Compound, Case, Functional, Remark, Thermochemical threshold at 0 K [eV]
gas-phase dissociative electron attachment e⁻ + AlCl2(OtBu) → AlCl(OtBu)⁻ + Cl, -, r2SCAN-D4//ωB97X-D3(BJ), not checked against measurements, 3.23
SiBrI2 + I⁻ channel of DEA to gaseous SiBrI3, -, PBE0-D3(BJ)//ωB97X-D3(BJ), not checked against measurements, -0.15
gas-phase EI fragmentation Si(O)H2 + e⁻ → [Si(O)H]⁺ (rearrangement ion) + H + 2e⁻, -, CCSD(T)//ωB97X-D3(BJ), not checked against measurements, 9.80
gas-phase dissociative electron attachment e⁻ + Mg(OH)(OtBu) → Mg(OH)⁻ + OtBu, -, B2GP-PLYP-D3(BJ)//ωB97X-D3(BJ), not checked against measurements, 3.12
gas-phase ion-pair formation e⁻ + HNsBu2 → CH3CH2CH(CH3)NHC(CH3)CH2CH3⁺ + H⁻ + e⁻, parent molecule: di-sec-butylamine, r2SCAN-D4//ωB97X-D3(BJ), not checked against measurements, 7.62
gas-phase dissociative ionization e⁻ + Si2H5(NiPr2) → SiH3SiH2NCH(CH3)2⁺ (rearranged) + iPr + 2 e⁻, parent molecule: (diisopropylamino)disilane, CCSD(T)//ωB97X-D3(BJ), not checked against measurements, 8.14
Cl-loss channel forming RuF⁻ in DEA to gaseous RuFCl, -, PBE0-D3(BJ)//ωB97X-D3(BJ), not checked against measurements, 3.06
dipolar dissociation (DD) channel e⁻ + SnCl(OH) → [OH]⁻ + [SnCl]⁺ + e⁻ (gas phase), -, CCSD(T)//ωB97X-D3(BJ), not checked against measurements, 9.42
the gas-phase ion-pair formation e⁻ + SiOI2 → SiI2⁺ + O⁻ + e⁻, -, CCSD(T)//ωB97X-D3(BJ), not checked against measurements, 12.78
gas-phase ion-pair formation e⁻ + InH2(iPr) → InH(iPr)⁺ + H⁻ + e⁻, -, ωB97M-V//ωB97X-D3(BJ), not checked against measurements, 8.28
"e + Zn(SiH3) → Zn+ + SiH3- + e (ion-pair production, gas phase)", -, ωB97M-V//ωB97X-D3(BJ), not checked against measurements, 8.61
"AlBr3⁻/AlBr3(thf) DEA channel (gas phase, intact THF as the neutral fragment)", thf: tetrahydrofuran, ωB97M-V//ωB97X-D3(BJ), not checked against measurements, 0.14
H-loss channel forming COF2⁻ in DEA to gaseous CHF2O, parent molecule: difluoromethoxy radical, r2SCAN-D4//ωB97X-D3(BJ), not checked against measurements, 0.09
the gas-phase dissociative electron attachment e⁻ + CuCl(CNMe) → CuCl⁻ + CNMe, CNMe: methyl isocyanide, B2GP-PLYP-D3(BJ)//ωB97X-D3(BJ), not checked against measurements, 1.10
gas-phase ion-pair formation e⁻ + i-C3F7 → CF3CCF3⁺ (rearranged) + F⁻ + e⁻, parent molecule: heptafluoroisopropyl radical, r2SCAN-D4//ωB97X-D3(BJ), not checked against measurements, 9.83
CoF2 + Cl⁻ channel of DEA to gaseous CoF2Cl, -, r2SCAN-D4//ωB97X-D3(BJ), not checked against measurements, -0.85
gas-phase dissociative ionization e⁻ + SiMeEt → SiMe + C2H5⁺ + 2 e⁻, -, PBE0-D3(BJ)//ωB97X-D3(BJ), not checked against measurements, 11.03
electron-impact cracking of MoO2Cl gas to MoO2⁺ + Cl + 2e⁻, -, CCSD(T)//ωB97X-D3(BJ), not checked against measurements; some of this molecule's thresholds have a large triples correction, 13.06
electron-induced dipolar dissociation of gaseous SF4Br into F⁻ and SF3Br⁺, -, B2GP-PLYP-D3(BJ)//ωB97X-D3(BJ), "not checked against measurements; a species has a lower, rearranged form; the neutral has a lower form", 7.73
neutral loss of CO on electron ionization of gaseous Mo(CO)2(N2) (products: Mo(CO)(N2)⁺ + CO + 2 e⁻), -, PBE0-D3(BJ)//ωB97X-D3(BJ), not checked against measurements, 8.87
gas-phase ion-pair formation e⁻ + Si(nBu)Cl2 → Si(nBu)Cl⁺ + Cl⁻ + e⁻, -, CCSD(T)//ωB97X-D3(BJ), not checked against measurements, 7.82
Cl-loss channel forming TaF3Cl⁻ in DEA to gaseous TaF3Cl2, -, r2SCAN-D4//ωB97X-D3(BJ), not checked against measurements, 2.60
gas-phase dissociative electron attachment e⁻ + TiCpMe2 → TiCpMe + CH3⁻, -, B2GP-PLYP-D3(BJ)//ωB97X-D3(BJ), not checked against measurements, 2.52
gas-phase dissociative ionization e⁻ + CH2=CHCN → CHCHCN⁺ (rearranged) + H + 2 e⁻, parent molecule: acrylonitrile, CCSD(T)//ωB97X-D3(BJ), -, 13.83
Br-loss channel forming CoCl2⁻ in DEA to gaseous CoCl2Br, -, ωB97M-V//ωB97X-D3(BJ), not checked against measurements, -1.55
the gas-phase dissociative ionization e⁻ + Ta(NH2)3 → Ta(NH2)2 + NH2⁺ + 2 e⁻, -, CCSD(T)//ωB97X-D3(BJ), not checked against measurements, 15.42
gas-phase dissociative ionization e⁻ + WCl5(OEt) → WCl5 + OEt⁺ (rearranged) + 2 e⁻, -, PBE0-D3(BJ)//ωB97X-D3(BJ), not checked against measurements, 9.12
the gas-phase ion-pair formation e⁻ + GaMe2(AsH3) → GaMe(AsH3)⁺ + CH3⁻ + e⁻, -, B2GP-PLYP-D3(BJ)//ωB97X-D3(BJ), not checked against measurements, 8.51
the gas-phase dissociative ionization e⁻ + OsF3 → OsF2⁺ + F + 2 e⁻, -, B2GP-PLYP-D3(BJ)//ωB97X-D3(BJ), not checked against measurements, 13.68
Mo⁻ + CO channel in DEA to Mo(CO) in the gas phase, -, r2SCAN-D4//ωB97X-D3(BJ), not checked against measurements, 0.32
gas-phase dissociative ionization e⁻ + Ge(OH)(dmamp) → Ge(OH) + dmamp⁺ (rearranged) + 2 e⁻, dmamp: 1-dimethylamino-2-methyl-2-propoxo, r2SCAN-D4//ωB97X-D3(BJ), not checked against measurements, 9.20
gas-phase dissociative ionization e⁻ + EtNH2 → C2H5 + NH2⁺ + 2 e⁻, parent molecule: ethylamine, B2GP-PLYP-D3(BJ)//ωB97X-D3(BJ), this method's mean absolute error is over its lab check's limit, 14.57